Within hybrid DFT (HSE06), the (010) Cu3O2F2 surface in P2_1/c (12.0 Å thick film) is found to have a calculated band gap of 3.00 eV. Within DFT (r2SCAN), YSc3Si6Ge6 in Cm is found to have an average distance from Y to its 10 nearest neighbors of 2.950 angstrom and an average distance from Sc to its 10 nearest neighbors of 2.886 angstrom. Within HSEsol, a neutral Cr interstitial in Cr in Im-3m (32-atom cell, from the pure elements) (remark: doubtful: it includes the strain energy of another functional's geometry) is found to have a defect formation energy of 6.10 eV. Neutral antisite Pd on the Zr sublattice in Hf3Zr3PdSb2 in P31m (periodic cell with 27 atoms) was studied in DFT (PBEsol), where its density of states within about 0.4 eV of the Fermi energy equals 0.749 states/eV per atom. The (010) surface of Ag2AuGaF6 in C2/m (8.5 Å film) was studied in WC, where its IP equals 6.54 eV. A neutral missing Al atom (site 3 of 3) in Ga2Al5P7 in Imm2 (28-atom cell, μ_i = μ_i(pure element)) was studied in MACE-MPA-0+D3(BJ) (machine-learned potential), where its defect formation energy equals 3.87 eV. Cd substituting for Pd (13-fold site) in Pd8SnAs2 in P-1 (on 1 of 24 sublattice sites) was studied in DFT (PBEsol), where its density of states within about 0.4 eV of the Fermi energy equals 0.366 states/eV per atom. the (111) Mg2RuH6 surface in Fm-3m (3.8 Å thick film) was studied in BLYP, where its conduction band minimum below the vacuum level equals 1.59 eV.